DFT results

A Zn atom (neighbours O at 2.00, 2.02, 2.03 and 2.07 Å; H at 1.69 Å; nearest metal In at 3.03 Å; 1.69 Å from the defect) at interstitial H (charge 0; as H on metal; nearest metals Zn at 1.7 Å, Zn at 1.8 Å, Zn at 2.9 Å, In at 3.1 Å and Zn at 3.2 Å) in a-In-Zn-O (cation ratio In:Zn = 1:2) was studied in LAK on r2SCAN geometries (remark: a learned potential made the glass; this form is never the stable one in HSE06), where its net s spin on the atom (in its PAW sphere) equals -0.009 electrons, its net p spin on the atom (in its PAW sphere) equals 0.006 electrons and its net d spin on the atom (in its PAW sphere) equals 0.090 electrons.
An In atom (neighbours O at 2.07, 2.08, 2.15, 2.18 and 2.36 Å; nearest metal Zn at 3.04 Å; 2.5 Å from the defect) at an O vacancy (charge +1; the missing O was bonded to 2 In and 1 Zn; nearest metals In at 2.0 Å, In at 2.5 Å, Zn at 2.7 Å, Ga at 3.3 Å and In at 3.6 Å) in low-density amorphous InGaZnO$_{4}$ (4.75 g/cm³) was studied in LAK on r2SCAN geometries (remark: a learned potential made the glass; this form is never the stable one in HSE06), where its net s spin on the atom (in its PAW sphere) equals -0.001 electrons, its net p spin on the atom (in its PAW sphere) equals -0.002 electrons and its net d spin on the atom (in its PAW sphere) equals 0.002 electrons.
Within r2SCAN, an O atom (neighbours Ga at 1.85 Å (which has 4 O), Zn at 1.92 Å (4 O), In at 2.08 Å (4 O); 3.16 Å from the defect) at an O vacancy holding one H (charge 0; as H on metal; the missing O was bonded to 1 In and 2 Ga; nearest metals Ga at 1.9 Å, In at 1.9 Å, Ga at 2.1 Å, Ga at 3.1 Å and Ga at 3.6 Å) in amorphous indium gallium zinc oxide with an atomic ratio of In:Ga:Zn = 2:3:1 (remark: a learned potential made the glass; this form is never the stable one in HSE06) is found to have a net s spin on the atom (in its PAW sphere) of 0.006 electrons and a net p spin on the atom (in its PAW sphere) of 0.044 electrons.
An In atom (neighbours O at 2.13, 2.15, 2.15, 2.18, 2.25 and 2.35 Å; nearest metal Ga at 3.07 Å; 4.85 Å from the defect) at an O vacancy (charge +1; the missing O was bonded to 2 In and 1 Ga; nearest metals Ga at 1.7 Å, In at 2.0 Å, In at 2.3 Å, Ga at 3.4 Å and Ga at 3.4 Å) in a-In-Ga-O (cation ratio In:Ga = 1:2) was studied in r2SCAN (remark: a learned potential made the glass; this form is never the stable one in HSE06), where its net s spin on the atom (in its PAW sphere) equals 0.004 electrons, its net p spin on the atom (in its PAW sphere) equals 0.004 electrons and its net d spin on the atom (in its PAW sphere) equals 0.002 electrons.
A Ga atom (neighbours O at 1.82, 1.84 and 1.86 Å; nearest metal Ga at 2.77 Å; 1.89 Å from the defect) at an O vacancy (charge +1; the missing O was bonded to 2 Ga and 1 Zn; nearest metals Ga at 1.9 Å, Ga at 1.9 Å, Zn at 2.6 Å, Ga at 3.1 Å and Ga at 3.3 Å) in a-Ga-Zn-O (cation ratio Ga:Zn = 5:1) was studied in LAK on r2SCAN geometries (remark: a learned potential made the glass; this form is never the stable one in HSE06), where its net s spin on the atom (in its PAW sphere) equals 0.041 electrons, its net p spin on the atom (in its PAW sphere) equals 0.076 electrons and its net d spin on the atom (in its PAW sphere) equals 0.018 electrons.
An O atom (neighbours Ga at 1.84 Å (which has 4 O), Ga at 1.85 Å (3 O), Zn at 1.97 Å (4 O); 2.59 Å from the defect) at an O vacancy (charge +1; the missing O was bonded to 2 Ga and 1 Zn; nearest metals Ga at 1.8 Å, Zn at 2.4 Å, Ga at 3.0 Å, Ga at 3.1 Å and Ga at 3.2 Å) in amorphous Ga-Zn oxide (Ga:Zn = 2:1) was studied in HSE06 on r2SCAN geometries (remark: a learned potential made the glass; this form is never the stable one in HSE06), where its net s spin on the atom (in its PAW sphere) equals 0.007 electrons and its net p spin on the atom (in its PAW sphere) equals 0.057 electrons.